Simulation summary

At the r²SCAN level, LaTmSc2O6 [Pmc2_1] shows a density ρ of 6.50 g/cm3.